Calculated properties

Compound  Symmetry  Theory  Result
Li6Mn5O10 (lithium manganese oxide)  Cm  r2SCAN+U  electron mass parallel to the b-axis 3.7 m₀; effective mass of electrons at an angle of 12° to the normal of the ab plane 7.6 m₀; electron effective mass at 12° from the a axis 20 m₀
TlSnAsF6  P3  r2SCAN+rVV10  effective mass of electrons in the (001) plane 6.6 m₀; me* along c 0.42 m₀
Ba3Hf2O7  I4/mmm  r2SCAN  effective mass of electrons in the (001) plane 0.48 m₀; me* along c 3.5 m₀
Nb3SI6Br  P3m1  r2SCAN+rVV10  effective mass of electrons in the (001) plane 2.2 m₀; me* along c 0.78 m₀
LiCuSn2Cl6  R3  r2SCAN+rVV10  effective mass of electrons in the (001) plane 1.0 m₀; me* along c 0.48 m₀
K2MoBrCl6  P1  r2SCAN+U+rVV10  electron effective mass along a direction 3° from [10−1] 4.0 m₀; electron effective mass along a direction 10° from [111] 11 m₀; electron effective mass at 20° from the normal to the ac plane 20 m₀
CsNpSeS  P-3m1  r2SCAN+rVV10  effective mass of electrons in the (001) plane 0.27 m₀; me* along c 0.67 m₀
TlAgTcBr6  P312  r2SCAN+rVV10  effective mass of electrons in the (001) plane 3.3 m₀; me* along c 25 m₀